Simulation summary

formula & system & functional & remark & result \\
\hline
wurtzite ZnO with 8.33% Li and 8.33% B on the cation sublattice & σ = 0, single SQS configuration, Zn40Li4B4O48 & r2SCAN+rVV10 & not checked against measurements & a-axis length 3.190 Å; c lattice parameter 5.088 Å \\
Cr-doped polar orthorhombic ZrO2 (Pca2₁) with Cr on 6.25% of cation sites and charge-compensating vacancies on 1.56% of O sites & σ = 0, single SQS configuration, Zr30Cr2O63 & LDA & not checked against measurements & a-axis length 5.199 Å; lattice constant b 5.006 Å; c lattice parameter 5.013 Å \\
polar orthorhombic (Pca21) Hf0.5Zr0.5O2 with N on 1.56% of the anion sites and F on 1.56% of the anion sites & stress-free, one quasi-random Hf16Zr16O62NF cell & LDA & not checked against measurements & a-axis length 5.198 Å; lattice constant b 5.001 Å; c lattice parameter 5.022 Å \\
Mg-doped polar orthorhombic HfO2 (Pca2₁) with Mg on 3.12% of cation sites and charge-compensating vacancies on 1.56% of O sites & (001) film, in-plane biaxial strain -1%, a single quasi-random Hf31MgO63 configuration & GGA-PBEsol & not checked against measurements & a-axis length 5.168 Å; lattice constant b 4.965 Å; c lattice parameter 5.086 Å \\